First-principles data

Compound & Space group & experiment & Functional & Result \\
\hline
Ga4AlN5 & I-4 & - & GGA-PBEsol & ρ 5.583 g/cm3; mean NN distance 1.918 Å; a-axis length 7.071 Å; c 4.473 Å; mean bond length between the N site and its 4 nearest neighbours 1.937 Å \\
δ-InNi & - & a = 3.09 Å (δ, B2, phase stable above 760 C) & GGA-PBE & ρ 9.179 g/cm3; mean NN distance 2.732 Å; a-axis length 3.154 Å; mean bond length between the Ni site and its 12 nearest neighbours 2.873 Å \\